First-principles data

[ωB97X-D3(BJ)] gaseous SiH2(SH), name: dihydrido(sulfanyl)silicon: Si–H interatomic distance (central atom to ligand) = 1.485 Å, Si-S internuclear distance = 2.127 Å, H–Si–H angle = 111 deg, smallest hydrogen–silicon–sulfur angle = 105 deg, largest ∠H–Si–S = 111 deg
[ωB97X-D3(BJ)] complex of SiCl3I with AlHI2 formed when SiHCl3 and AlI3 exchange ligands in the gas phase, singlet: length of the Si–H bond that is cleaved in the reaction = 1.77 Å, Mayer bond order (MBO) of the Si–H bond cleaved during the reaction = 0.39, length of the Al–I bond that is cleaved in the reaction = 2.61 Å, Mayer bond order (MBO) of the Al–I bond cleaved during the reaction = 0.66, r_Si–I (bond formed during the reaction) = 2.53 Å, Mayer bond index of the Si-I bond that the reaction creates = 0.90
[B3LYP-D4/C-PCM] second transition state in the aqueous cleavage of the Si-H bond of Si(OH)2F-H by water, 3 further explicit waters, in pure water, associative path; at this point: Si-H breaks and H transfer: Si-H bond distance (bond to the leaving group) = 1.733 Å, unsigned wavenumber of the imaginary mode = 594 1/cm
[B3LYP-D4/C-PCM] second transition state in the aqueous cleavage of the Si-H bond of SiH(GeH3)2-H (a cluster model of SiGe) by HF2⁻, 3 further explicit waters, etchant at 1 mol/L, associative path; at this point: Si-H breaks and H transfer: Si-H bond distance (bond to the leaving group) = 1.838 Å, unsigned wavenumber of the imaginary mode = 310 1/cm
[ωB97X-D3(BJ)] the gas-phase oxidative addition Mo(CO)5 + SiH4 → MoH(SiH3)(CO)5 (remark: a species has a lower, rearranged form): r_Si–H (broken bond, product geometry) = 4.01 Å, product Mayer bond order for the broken silicon–hydrogen bond = 0.00, product Mo-Si bond length (bond formed by the reaction) = 2.60 Å, MBO of the newly formed Mo–Si bond in the product = 0.72, product Mo-H bond length (bond formed by the reaction) = 1.73 Å, MBO of the newly formed Mo–H bond in the product = 0.68
[ωB97X-D3(BJ)] gas-phase reaction of Ni(PF3)3 with SiH4 giving the oxidative-addition product NiH(SiH3)(PF3)3 (remark: a species has a lower, rearranged form; a species is a high-lying triplet, not what would really form): r_Si–H (broken bond, product geometry) = 3.03 Å, product Mayer bond order for the broken silicon–hydrogen bond = 0.00, product Ni-Si bond length (bond formed by the reaction) = 2.34 Å, MBO of the newly formed Ni–Si bond in the product = 0.73, product Ni-H bond length (bond formed by the reaction) = 1.59 Å, MBO of the newly formed Ni–H bond in the product = 0.64
[B3LYP-D4/C-PCM] first intermediate in the aqueous cleavage of the Si-H bond of Si(OH)2F-H by F⁻, 3 further explicit waters, etchant at 1 mol/L, associative path; at this point: adduct: Si-H bond distance (bond to the leaving group) = 1.479 Å
[B3LYP-D4/C-PCM] the intermediate in the aqueous cleavage of the Si-H bond of Si(OSiH3)(SiH3)2-H (a cluster model of silicon's native oxide) by OH⁻, 3 further explicit waters, etchant at 1 mol/L, associative path; at this point: adduct: Si-H bond distance (bond to the leaving group) = 1.484 Å
[B3LYP-D4/C-PCM] the intermediate in the aqueous oxidation of the Si-H bond of Si(GeH3)F2-H (a cluster model of SiGe) by HO2⁻, 3 further explicit waters, etchant at 1 mol/L, multistep oxidation; at this point: adduct: Si-H bond distance (bond to the leaving group) = 1.483 Å, d(Si–O) of the new bond = 1.797 Å, angle of the new bond relative to the bond to the leaving group = 92 deg
[ωB97X-D3(BJ)] gaseous SiH3(iBu)⁺, doublet, cation of: isobutylsilane: Si–H interatomic distance (central atom to ligand) = 1.474 Å, Si–C interatomic distance (central atom to ligand) = 2.079 Å, smallest carbon–silicon–hydrogen angle = 100 deg, largest ∠C–Si–H = 103 deg, H–Si–H angle = 116 deg
[ωB97X-D3(BJ)] gaseous SiH2(NCMe)⁺, doublet, cation of: (acetonitrile)dihydridosilicon: Si–H interatomic distance (central atom to ligand) = 1.474 Å, Si-N internuclear distance = 1.823 Å, H–Si–H angle = 118 deg, θ_H-Si-N = 103 deg
[B3LYP-D4/C-PCM] the second transition state in the aqueous oxidation of the Si-H bond of Si(NH2)3-H (a cluster model of hydrogen-rich nitride or polysilazane) by peracetic acid, 3 further explicit waters, etchant at 1 mol/L, multistep oxidation; at this point: H-O forms, Si-H breaks and O-O breaks: Si-H bond distance (bond to the leaving group) = 1.588 Å, unsigned wavenumber of the imaginary mode = 619 1/cm
[B3LYP-D4/C-PCM] first transition state in the aqueous oxidation of the Si-H bond of SiH(SiH3)2-H (a cluster model of silicon) by H2O2 with NH3, 3 further explicit waters, etchant at 1 mol/L, its parts already together, multistep oxidation; at this point: Si-O forms: Si-H bond distance (bond to the leaving group) = 1.487 Å, unsigned wavenumber of the imaginary mode = 75 1/cm, forming Si–O bond distance = 2.225 Å, angle θ between the incipient bond and the bond to the leaving group (LG) = 82 deg
[B3LYP-D4/C-PCM] intermediate in the aqueous oxidation of the Si-H bond of Si(SiH3)(NH2)(OH)-H (a cluster model of silicon with nitrogen) by peracetic acid, 3 further explicit waters, etchant at 1 mol/L, multistep oxidation; at this point: adduct: Si-H bond distance (bond to the leaving group) = 1.485 Å
[B3LYP-D4/C-PCM] the intermediate in the aqueous oxidation of the Si-H bond of Si(OSiH3)3-H (a cluster model of silicon's native oxide) by HOCl, 3 further explicit waters, etchant at 1 mol/L, multistep oxidation; at this point: adduct: Si-H bond distance (bond to the leaving group) = 1.484 Å
[ωB97X-D3(BJ)] the transition state of the gas-phase silylation SiH2Cl2 + SiH2Cl2 → SiHCl2SiHCl2 + H2, singlet path: Si-H distance (shorter breaking bond) = 1.64 Å, Si-H Mayer bond order (shorter breaking bond) = 0.53, Si-H distance (longer breaking bond) = 1.82 Å, Si-H Mayer bond order (longer breaking bond) = 0.28, forming-bond distance r(Si–Si) = 2.59 Å, Si-Si Mayer bond order (forming bond) = 0.51
[ωB97X-D3(BJ)] the transition state of the gas-phase ligand exchange SiH2I2 + Al(C2H5)3 → SiHI2CH2CH3 + AlH(C2H5)2, singlet path: d(Si–H) of the breaking bond = 1.58 Å, Mayer bond order of the breaking Si–H bond = 0.53, d(Al–C) of the breaking bond = 2.12 Å, Mayer bond order of the breaking Al–C bond = 0.55, forming Si–C bond length = 2.19 Å, Mayer bond order between the bond-forming Si and C atoms = 0.59
[B3LYP-D4/C-PCM] intermediate in the aqueous cleavage of the Si-H bond of Si(GeH3)2(OH)-H (a cluster model of SiGe) by water, 3 further explicit waters, in pure water, associative path; at this point: adduct: Si-H bond distance (bond to the leaving group) = 1.492 Å
[B3LYP-D4/C-PCM] first intermediate in the aqueous cleavage of the Si-H bond of Si(OH)F2-H by HF2⁻, 3 further explicit waters, etchant at 1 mol/L, associative path; at this point: adduct: Si-H bond distance (bond to the leaving group) = 1.473 Å
[B3LYP-D4/C-PCM] first transition state in the aqueous cleavage of the Si-H bond of Si(SiH3)2(OH)-H (a cluster model of silicon) by HF, 3 further explicit waters, etchant at 1 mol/L, associative path; at this point: Si-F forms and 2 H transfers: Si-H bond distance (bond to the leaving group) = 1.480 Å, unsigned wavenumber of the imaginary mode = 399 1/cm, forming Si–F bond distance = 2.066 Å, angle θ between the incipient bond and the bond to the leaving group (LG) = 81 deg
[ωB97X-D3(BJ)] pre-reaction complex of the gas-phase oxidative addition NiCl2 + SiH4 → NiH(SiH3)Cl2, triplet: length of the Si–H bond that is cleaved in the reaction = 1.53 Å, Mayer bond order (MBO) of the Si–H bond cleaved during the reaction = 0.68, r_Ni–Si (bond formed during the reaction) = 2.74 Å, Mayer bond index of the Ni-Si bond that the reaction creates = 0.24, r_Ni–H (bond formed during the reaction) = 1.78 Å, Mayer bond index of the Ni-H bond that the reaction creates = 0.28
[B3LYP-D4/C-PCM] the first transition state in the aqueous cleavage of the Si-H bond of SiH2(GeH3)-H (a cluster model of SiGe) by HF, 3 further explicit waters, etchant at 1 mol/L, associative path; at this point: Si-F forms and 2 H transfers: Si-H bond distance (bond to the leaving group) = 1.492 Å, unsigned wavenumber of the imaginary mode = 435 1/cm, forming Si–F bond distance = 1.898 Å, angle θ between the incipient bond and the bond to the leaving group (LG) = 87 deg
[B3LYP-D4/C-PCM] second intermediate in the aqueous cleavage of the Si-H bond of SiH(GeH3)2-H (a cluster model of SiGe) by OH⁻, 3 further explicit waters, etchant at 1 mol/L, associative path; at this point: with the bond broken and a new group on the center: Si-H bond distance (bond to the leaving group) = 3.480 Å, d(Si–O) of the new bond = 1.649 Å, angle of the new bond relative to the bond to the leaving group = 36 deg
[ωB97X-D3(BJ)] the gas-phase reaction MoO2Br2 + SiH(OSiH3)3 → MoH(O)(OSi(OSiH3)3)Br2, second reactant: a molecular model of a hydride; surface modeled: silica: r_Si–H (broken bond, product geometry) = 3.77 Å, product Mayer bond order for the broken silicon–hydrogen bond = 0.00, product Mo-H bond length (bond formed by the reaction) = 1.66 Å, MBO of the newly formed Mo–H bond in the product = 0.91, product Si-O bond length (bond formed by the reaction) = 1.66 Å, MBO of the newly formed Si–O bond in the product = 1.06
[B3LYP-D4/C-PCM] second transition state in the aqueous cleavage of the Si-H bond of SiH(SiH3)2-H (a cluster model of silicon) by HF with acetic acid, 3 further explicit waters, etchant at 1 mol/L, its parts already together, associative path; at this point: Si-H breaks and 2 H transfers: Si-H bond distance (bond to the leaving group) = 1.752 Å, unsigned wavenumber of the imaginary mode = 821 1/cm
[ωB97X-D3(BJ)] pre-reaction complex of the gas-phase oxidative addition MoCl4 + SiH4 → MoH(SiH3)Cl4, triplet: length of the Si–H bond that is cleaved in the reaction = 1.51 Å, Mayer bond order (MBO) of the Si–H bond cleaved during the reaction = 0.69, r_Mo–Si (bond formed during the reaction) = 3.17 Å, Mayer bond index of the Mo-Si bond that the reaction creates = 0.19, r_Mo–H (bond formed during the reaction) = 2.01 Å, Mayer bond index of the Mo-H bond that the reaction creates = 0.23
[B3LYP-D4/C-PCM] intermediate in the aqueous cleavage of the Si-H bond of Si(OSiH3)(SiH3)2-H (a cluster model of silicon's native oxide) by HF, 3 further explicit waters, etchant at 1 mol/L, associative path; at this point: adduct: Si-H bond distance (bond to the leaving group) = 1.491 Å, d(Si–F) of the new bond = 1.787 Å, angle of the new bond relative to the bond to the leaving group = 91 deg
[ωB97X-D3(BJ)] metathesis reaction SiCl4 + AlH3 → SiHCl3 + AlH2Cl in the gas phase: Si-H distance (new bond, first product) = 1.47 Å, Mayer bond order of the new Si-H bond in the first product = 0.94, charge on Si in the first product from Hirshfeld population analysis = 0.35 e, length of the new aluminum–chlorine bond in the second reaction product = 2.10 Å, Mayer bond order of the second product's new aluminum–chlorine bond = 1.18, Hirshfeld partial charge q(Al) in the second product = 0.52 e
[ωB97X-D3(BJ)] reactant complex of the gas-phase oxidative addition Ru(CH3)Cp(CO) + SiH2Cl2 → RuH(SiHCl2)(CH3)Cp(CO), singlet: length of the Si–H bond that is cleaved in the reaction = 1.48 Å, Mayer bond order (MBO) of the Si–H bond cleaved during the reaction = 0.95, r_Ru–Si (bond formed during the reaction) = 2.40 Å, Mayer bond index of the Ru-Si bond that the reaction creates = 0.67, r_Ru–H (bond formed during the reaction) = 3.26 Å, Mayer bond index of the Ru-H bond that the reaction creates = 0.00
[ωB97X-D3(BJ)] gaseous SiH3(iBu), name: isobutylsilane: Si–H interatomic distance (central atom to ligand) = 1.488 Å, Si–C interatomic distance (central atom to ligand) = 1.876 Å, smallest carbon–silicon–hydrogen angle = 110 deg, largest ∠C–Si–H = 112 deg, narrowest H–Si–H angle = 108 deg, largest ∠H–Si–H = 109 deg
[B3LYP-D4/C-PCM] first transition state in the aqueous cleavage of the Si-H bond of SiH(SiH3)2-H (a cluster model of silicon) by water (helped by F⁻), 3 further explicit waters, etchant at 1 mol/L, associative path; at this point: Si-O forms and 2 H transfers: Si-H bond distance (bond to the leaving group) = 1.558 Å, unsigned wavenumber of the imaginary mode = 283 1/cm, forming Si–O bond distance = 2.141 Å, angle θ between the incipient bond and the bond to the leaving group (LG) = 178 deg
[ωB97X-D3(BJ)] gas-phase reaction MoOF4 + SiH(OSiH3)3 → MoH(OSi(OSiH3)3)F4, second reactant: a molecular model of a hydride; surface modeled: silica: r_Si–H (broken bond, product geometry) = 3.25 Å, product Mayer bond order for the broken silicon–hydrogen bond = 0.00, product Mo-H bond length (bond formed by the reaction) = 1.65 Å, MBO of the newly formed Mo–H bond in the product = 0.93, product Si-O bond length (bond formed by the reaction) = 1.67 Å, MBO of the newly formed Si–O bond in the product = 0.96